Simulation summary

Within DFT-r2SCAN, Bi at an Pd site in a-Pd₈₀Si₂₀ (arithmetic mean over sites) (remark: this method missed its lab check; a learned potential made the glass; some hops differ from the host atom's; sites were chosen for an easy hop of the host's atom) is found to have an activation energy offset from palladium self-diffusion by vacancy hopping (migration energy difference minus vacancy binding energy) of -0.56 eV.